According to r²SCAN-L, H$_{\mathrm{i}}^{×}$ in hexagonal vanadium molybdenum nitride (VMo$_3$N$_4$) in P-6m2 (32-atom supercell) has a density of states within about 0.4 eV of the Fermi energy of 0.385 states/eV per atom. At the r²SCAN+D3(BJ)+SOC level, Zr$_{\mathrm{i}}^{×}$ in tetragonal Sr-Zr-Pt compound SrZr$_2$Pt$_2$ in I4/mmm (25-atom supercell) (remark: doubtful: the average over energy may be far from the value at the Fermi level itself, and can even change the other way) shows a density of states within about 0.4 eV of the Fermi energy of 0.599 states/eV per atom. According to BEEF-vdW, Al$_{\mathrm{Sn}}$ in cubic La-Sn compound La$_4$Sn$_3$ in I-43d (substituted fraction x = 1/12) has a density of states within about 0.4 eV of the Fermi energy of 0.777 states/eV per atom. According to TASK, tetragonal strontium germanide (Sr$_5$Ge$_3$) in I4/mcm has a density of states within about 0.4 eV of the Fermi energy of 0.240 states/eV per atom. At the LDA level, Co substituting for Al in γ-TiAl in P4/mmm (1 in 16) shows a density of states within about 0.4 eV of the Fermi energy of 0.938 states/eV per atom, a net μ$_{spin}$ per cell of 0.002 μ_B and a largest local spin magnetic moment μ$_{spin}$ of 0.001 μ_B. According to r²SCAN, In substituting for Si (4-fold site) in Zr2NiSi2 in C2/m (1 in 12) (remark: doubtful: the average over energy may be far from the value at the Fermi level itself, and can even change the other way) has a density of states within about 0.4 eV of the Fermi energy of 0.513 states/eV per atom. At the HSE06 level, Ni$_{\mathrm{Sb}}^{×}$ in tetragonal strontium nickel antimonide (Sr$_3$Ni$_4$Sb$_4$) in I-42m (33-atom supercell) shows a density of states within about 0.4 eV of the Fermi energy of 0.439 states/eV per atom. At the r²SCAN+D3(BJ) level, V$_{\mathrm{Pt}}^{×}$ (site 1 of 3) in monoclinic PdPt$_5$Ge$_2$Si in Cm (27-atom supercell) shows a density of states within about 0.4 eV of the Fermi energy of 0.213 states/eV per atom. According to MS1, monoclinic Ti-Mo-Al compound TiMo$_6$Al in C2/m has a density of states within about 0.4 eV of the Fermi energy of 0.701 states/eV per atom. At the PBEsol level, Au$_{\mathrm{Pt}}$ in tetragonal Mg-La-Pt compound MgLaPt in P4/nmm (substituted fraction x = 1/8) shows a density of states within about 0.4 eV of the Fermi energy of 0.691 states/eV per atom. According to r²SCAN+rVV10, Sc substituting for Ta (next to 12 Co and 4 Ta) in TiTa3Co8 in P-4m2 (1 in 6) has a density of states within about 0.4 eV of the Fermi energy of 1.047 states/eV per atom, a degree of spin polarisation around E$_F$ of -4.68 %, a net μ$_{spin}$ per cell of 20.29 μ_B and a largest local spin magnetic moment μ$_{spin}$ of 1.469 μ_B. At the r²SCAN+SOC level, Cd$_{\mathrm{Al}}$ in monoclinic Sc-Pt-Al compound Sc$_3$Pt$_2$Al in C2/m (substituted fraction x = 1/6) shows a density of states within about 0.4 eV of the Fermi energy of 0.561 states/eV per atom.